Simulation summary

Pt in No. 225, stretched along [100], otherwise unconstrained
functional: r2SCAN
remark: a lower, probably false magnetic state was set aside; past the first instability in r2SCAN
distance between the Pt-Pt neighbours that the load stretches most (at 37.5% tensile strain): 3.266 Å
distance between the Pt-Pt neighbours that the load stretches most (at 40% tensile strain): 3.305 Å